Computed values

crystal; symmetry; case; functional; calculated bandgap [eV]
CaPt2ScTi(100); I-4m2, no. 119; 8.7 Å thick layer; r2SCAN+SOC; 0.00
AuTa2(010); Fmmm, no. 69; 10.6 Å thick layer; r2SCAN; 0.00